First-principles data

Formula & Space group & System & Method & Result \\
\hline
Cu$_2$Ru$_2$O$_5$ & P$\bar{1}$, no. 2 & - & DFT (r2SCAN) & magnetic moment per atom 0.1 μB per atom \\
HfNbMoAu & P4/nmm, no. 129 & - & DFT (r2SCAN) & magnetic moment per atom 0.0 μB per atom \\
CdCr$_2$S$_3$ & Cc, no. 9 & - & hybrid DFT (HSE06) & calculated energy gap 0.6 eV \\
Mg2TiNbO5N & P1 & - & AFQMC on cohesion (against r2SCAN) & AFQMC correction to E$_{coh}$ -0.02 eV atom⁻¹ \\
Ac$_8$Ru$_4$O$_{19}$ & P$\bar{4}$, no. 81 & - & DFT (PBEsol) & atomic volume 16 Å³ per atom \\
NaLi$_6$La$_4$V$_8$O$_{24}$ & Pmm2, no. 25 & - & DFT (r2SCAN) & bulk modulus B 174 GPa \\
Ta4Si & Fmmm & - & DFT (r2SCAN) & calculated energy gap 0.0 eV \\
MoN8 & P4/mcc & - & DFT (r2SCAN) & ΔH$_f$ 0.1 eV atom⁻¹ \\
Li7Ni2N3 & P-3m1 & (10-10) surface & DFT (r2SCAN) & IP 2.4 eV \\
AuSn$_5$Ge & P1, no. 1 & no spin & DFT (r2SCAN) & ΔH$_f$ 0.0 eV atom⁻¹ \\
NbFeSn & F$\bar{4}$3m, no. 216 & j: 0.4, double counting: fixed, bands: pbesol, kelvin: 600 & PBEsol+DMFT at 600 K with J = 0.4 eV and a fixed double counting, paramagnetic & DMFT gap in the paramagnetic phase 0.0 eV; ratio of the DMFT effective mass to the band mass 1.54; DMFT electronic specific heat coefficient per formula unit 19.1 mJ/(mol K²); largest PM-state long-lived site magnetic moment along one axis calculated with DMFT 0.57 μ_B; largest single-axis instantaneous local moment from dynamical mean-field theory 1.72 μ_B \\
CuInO(AsO4) & P-1 & - & r2SCAN+rVV10 & max. atomic moment 0.70 μ_B; saturation magnetization 0.00 T; magnetic energy difference ΔE = E$_{other}$ − E$_{FM}$ (lowest-energy other order) -2 meV per magnetic atom \\